ruthenium dinitride (RuN2) [No. 58], ruthenium-site vanadium, site fraction 1/8 / AM05 / density of states within about 0.4 eV of the Fermi energy 0.549 states/eV per atom / spin polarization near EF 9.45 % / net spin magnetic moment per cell 0.463 Bohr magnetons / maximum site-projected spin moment 0.559 Bohr magnetons
cobaltic chloride (CoCl3) [No. 148] / LDA / calculated VBM–CBM gap 0.87 eV
CsCl-type MnPd, manganese-site rhenium, site fraction 1/16 / MGGAC / density of states within about 0.4 eV of the Fermi energy 0.506 states/eV per atom / spin polarization near EF 3.26 % / maximum site-projected spin moment 4.278 Bohr magnetons
YMn2Si2 [I4/mmm], Cr substituting for Mn, 1 in 10 / HSE06 (remark: doubtful: the cell isn't fully relaxed) / density of states within about 0.4 eV of the Fermi energy 0.273 states/eV per atom / spin polarization near EF -22.20 % / net spin magnetic moment per cell 39.07 Bohr magnetons / maximum site-projected spin moment 4.089 Bohr magnetons